{"compound": "freestanding Ga2O3 membrane with (100) faces and 6 cation layers, taken from the β polymorph (C2/m)", "system": "indexed on a 12.2 × 3.0 × 5.8 Å cell, 2×1 cell, bare, doped with 1 Sn for Ga and 1 N for O per 35 Å² cell, dopants in the outermost cation layer", "method": "r2SCAN+rVV10", "remark": "this method missed its lab check", "segregation energy from the film's middle (negative if favorable) [eV per Sn]": 0.055}
{"compound": "free-standing (101) slab of tetragonal (P42/nmc) ZrO2 with 6 cation layers", "system": "indexed on a 3.6 × 3.6 × 5.2 Å cell, clean surfaces, 1 Sn substituting for Zr per 45 Å² cell, dopants in the subsurface cation layer", "method": "PBEsol on r2SCAN+rVV10 geometries", "remark": "the same calculation in r2SCAN+rVV10 missed its lab check", "segregation energy from the film's middle (negative if favorable) [eV per Sn]": -0.030}